{"compound": "initially bare diamond(100), with symmetric dimers (2×1), after adsorbing 4.0 HCl per nm²", "system": "1.01 nm² cell", "method": "r2SCAN+rVV10", "remark": "from a provisional projection; r2SCAN+rVV10's magnetism here may be an artefact", "back-bond strength as mean ICOHP before modification, C–C bonds that stay intact at surface C bonding to 1 added Cl [eV]": -12.84, "⟨ICOHP⟩ of intact C–C backbonds, after modification, surface C with 1 added Cl [eV]": -10.23}